According to r2SCAN+rVV10, Ni₅Pb₂O₁₂ (P2/m) has a total magnetic moment per atom of 0.00 μ_B/atom.

According to an optimally tuned hybrid (PBE-based), AuLiNa₂S₂ (Ibam) has a tuned amount of Fock exchange in the short range of 35.5 % and a spread of the Wannier function used for tuning of 2.17 Å².

According to DFT (PBEsol), AgRbO (I4/mmm) has a total magnetic moment per atom of 0.00 μ_B/atom.

According to r2SCAN meta-GGA, Tl2TeBr6 (I4/m) has a calculated density of 5.52 g cm⁻³, an energy relative to competing phases of 7 meV per atom and a cohesion energy of 2.30 eV/atom.

According to DFT (PBE), MgGaGe (P4/nmm) has a total magnetic moment per atom of 0.00 μ_B/atom.

At the r2SCAN+U level, NiLi₄SbO₆ (C2) shows a maximum atomic magnetic moment μ_max of 0.99 Bohr magnetons, a volume magnetization μ_0M of 0.00 T and an energy gain of the FM state over the most stable alternative spin configuration of -1 meV per magnetic atom.

According to HSE06 hybrid DFT, Sn₂InKS₆ (Cmcm) has a computed minimum direct energy gap of 2.70 eV.

According to r2SCAN+U, VCrAlO₇ (P1) has a calculated density of 2.26 g cm⁻³ and an energy relative to competing phases of 65 meV per atom.

At the r2SCAN+U level, TcCrF₆ (I4/mmm) shows a formation energy of -2.56 eV/atom.

According to r2SCAN+U, MnCuCsF₅ (Imma) has a total magnetic moment per atom of 0.50 μ_B/atom.

According to r2SCAN meta-GGA, CoNiTe₂ (P3̄m1) (non-spin-polarized) has a shear elastic modulus of 43 GPa and a tensile modulus of 115 GPa.

At the r2SCAN+U+rVV10 level, MnNbBr4Cl2 (C2) shows a computed minimum direct energy gap of 0.61 eV.

According to DFT (PBE), Ti₃LiN (Pm3̄m) has a shear elastic modulus of 81 GPa and a tensile modulus of 202 GPa.

According to r2SCAN meta-GGA, ZnBa₂H₆ (C2) has a volume per atom of 17.2 Å^3/atom.

At the DFT (PBE) level, Sr₂SbI (R3̄m) shows a volume per atom of 40.8 Å^3/atom.

According to r2SCAN meta-GGA, RuReMoB (Amm2) has a formation energy of -0.23 eV/atom.

At the r2SCAN+D4 level, SbCl₅ (C2/c) shows a formation energy of -0.86 eV/atom.

At the r2SCAN meta-GGA level, Hf6PtAs2 (P-6) shows a total magnetic moment per atom of 0.00 μ_B/atom.

At the r2SCAN+U level, Ba₁₂Cr₁₀O₃₁B₂ (P6̄m2) shows a calculated density of 5.57 g cm⁻³, an energy relative to competing phases of 85 meV per atom and a N(E_F) of 0.21 per eV per atom.

At the r2SCAN+rVV10 level, CsTaF6 (R-3) shows a total magnetic moment per atom of 0.00 μ_B/atom.

According to r2SCAN meta-GGA, hexagonal MnCsF₃ (P6₃/mmc) has a calculated density of 4.82 g cm⁻³, an energy relative to competing phases of -19 meV per atom and a cohesion energy of 4.29 eV/atom.

According to r2SCAN meta-GGA, CuCoTi₂ (P3m1) has a volume per atom of 13.9 Å^3/atom.

According to r2SCAN meta-GGA, SnTi₂B (R3̄m) has a calculated density of 6.17 g cm⁻³, an energy relative to competing phases of 137 meV per atom, a cohesion energy of 5.25 eV/atom and a N(E_F) of 0.48 per eV per atom.

According to r2SCAN+rVV10, W₂Cu₃Cl₉ (P1) has a total magnetic moment per atom of 0.00 μ_B/atom.